Computed values

Calculations on the reaction MoOCl4 → MoOCl3* + Cl* on clean distorted cubic-phase TaN(100) (1.54 nm² supercell) with r2SCAN+rVV10 (remark: this method missed its lab check on barriers; a structure isn't fully relaxed; its electronic state is in doubt; other bonds change too; the ideal slab's distortion is peculiar to this cell) yield a largest barrier from a minimum on the path itself of 0.54 eV.
With r2SCAN+rVV10, we obtain for the reaction C8H18O3P* + H2 → OctPO3H2 + H* at a full inhibitor layer of octylphosphonic acid (bound by OctPO3H2 → PC8H18O3* + ½ H2; 5.9 per nm²) on clean Mo(110) (1.54 nm² supercell) (remark: this method missed its lab check on layers' densities and losses; other bonds change too) a largest barrier from a minimum on the path itself of 0.91 eV, an energy of the separated products relative to the separated reactants of 1.68 eV and a product desorption energy of 0.59 eV.
Calculations on the reaction C8H17S* + H2O → OctSH + OH* at a full inhibitor layer of 1-octanethiol (bound by OctSH → C8H17S* + ½ H2; 6.1 per nm²) on clean W(110) (1.48 nm² supercell) with rev-vdW-DF2//r2SCAN+rVV10 (remark: r2SCAN+rVV10 missed its lab check on layers' densities and losses; a higher saddle may lie on the way; other bonds change too) yield a largest barrier from a minimum on the path itself of 0.74 eV.
With r2SCAN+rVV10, we obtain for the reaction C2H5O* → C2H4 + OH* at a full inhibitor layer of ethanol (bound by EtOH + OH* → C2H5O* + H2O; 5.7 per nm²) on native oxide of Co metal (wurtzite CoO(0001) model, 5.7 bridging OH groups per nm²) (1.40 nm² supercell) (remark: this method missed its lab check on layers' densities and losses; the reference surface relaxed to a lower form) a largest barrier from a minimum on the path itself of 2.08 eV and a product desorption energy of 0.92 eV.